Computed values

Task: estimate the PET-OMat-S (machine-learned potential) result for Ag₂Rh₅ (I4/mmm) (under uniaxial strain of +1% in the [001] direction).
Answer: lowest optical phonon at the zone centre (negative if imaginary) 61.37 cm⁻¹

Task: estimate the GFN1-xTB (tight binding) result for Al₂InP₃ (P6₃22) ((10-10) in-plane biaxial strain of -1.2%).
Answer: lowest optical phonon at the zone centre (negative if imaginary) 76.69 cm⁻¹

Q: What does HSE12s give for In₂Ga₂P₃As (P-4m2)?
A: The lowest optical phonon at the zone centre (negative if imaginary) is 55.94 cm⁻¹.

Q: What does DFT-PBEsol give for AuAgSn (P4/nmm)?
A: The lowest optical phonon at the zone centre (negative if imaginary) is 41.93 cm⁻¹, the resistivity from phonons at 300 K (in the basal plane) is 9.696 μΩ cm, the resistivity from phonons at 300 K (along c) is 12.21 μΩ cm, the electron-phonon coupling constant λ is 0.494 and the electrons' mean free path at 300 K is 10.02 nm.